MgNiIn5 in P4/mmm, No. 123, neutral nickel vacancy (V_Ni), 28-atom cell, from the pure elements by r²SCAN -> formation energy E_f 0.39 eV
VPt2Pd in P4/mmm, neutral Pd vacancy, 32-atom cell, from the pure elements by SevenNet-l3i5 (machine-learned potential) -> formation energy E_f 1.56 eV
Cu2HgBr3I in Cm, No. 8, neutral bromine-on-iodine antisite (Br_I), 35-atom cell, from the pure elements by r2SCAN+D4 (remark: doubtful: it includes the strain energy of another functional's geometry) -> formation energy E_f -0.13 eV
CeCuOS in P4/nmm, neutral O vacancy, 32-atom cell, from the pure elements by r²SCAN (remark: doubtful: it includes the strain energy of another functional's geometry) -> formation energy E_f 5.68 eV
CdHg3ZnS5 in Cm, No. 8, neutral sulfur vacancy (V_S) (site 3 of 5), 30-atom cell, from the pure elements by OFR2 (remark: doubtful: it includes the strain energy of another functional's geometry) -> formation energy E_f 1.42 eV
LiTi3O6 in R3, No. 146, neutral titanium vacancy (V_Ti) (site 3 of 3), 40-atom cell, from the pure elements by r²SCAN -> formation energy E_f 3.37 eV
HfSeTe in C2/m, neutral Te vacancy, 36-atom cell, from the pure elements by r2SCAN+D3(BJ) -> formation energy E_f 3.08 eV
Ti2Ir in I4/mmm, neutral Ti vacancy, 27-atom cell, Ir-rich by PET-MAD-S 1.6 (machine-learned potential) -> formation energy E_f 1.84 eV
Mo4S4Se3Te in Cm, neutral Te-on-Mo antisite (site 1 of 4), 24-atom cell, from the pure elements by MACE-MPA-0+D3(BJ) (machine-learned potential) -> formation energy E_f 4.53 eV
ScNi4Au in F-43m, No. 216, neutral gold vacancy (V_Au), 24-atom cell, from the pure elements by GGA-PBEsol -> formation energy E_f 2.43 eV
LiLaC2O6 in C2/c, No. 15, neutral lithium-on-lanthanum antisite (Li_La), 40-atom cell, from the pure elements by r²SCAN -> formation energy E_f 9.94 eV
In6NP4As in R3, No. 146, neutral arsenic-on-indium antisite (As_In) (site 1 of 4), 24-atom cell, from the pure elements by LDA (remark: doubtful: it includes the strain energy of another functional's geometry) -> formation energy E_f 1.61 eV